First-principles data

oxygen vacancy with 2 incorporated hydrogen atoms near the interface of amorphous HfO2 on amorphous SiO2, 5.5 Å into the a-HfO2 from interface 1
functional: TASK
remark: one site in one model; shallow levels aren't counted; the passivant doesn't stay bonded at the defect
equilibrium charge state for E_F = E_VBM of a-HfO2: 4 e
defect charge state with the Fermi level at the conduction band edge of amorphous HfO2: 0.00 e

interstitial H near the a-HfO2/a-Al2O3 interface, on the a-HfO2 side, 5.8 Å from interface 1, bonds: 1 O at charge +1, 3 Hf at charge -1
functional: r²SCAN
remark: one site in one model; shallow levels aren't counted; its depth differs with its charge
equilibrium charge state for E_F = E_VBM of a-HfO2: 1 e
defect charge state with the Fermi level at the conduction band edge of amorphous HfO2: -1 e